When (tert-butylimido)tris(dimethylamido)tantalum adsorbed on amorphous Si3N4 with surface densities of 4.3 NH2 and 4.3 NH per nm² (1.16 nm² periodic slab model) is calculated with r2SCAN+rVV10 (remark: crowded by its periodic images; one patch of a glass that a learned potential made; the slab has a lower form), the minimum Ta(molecule)–H(surface) distance is 3.11 Å and the Q_Bader(adsorbate) is -0.01 e.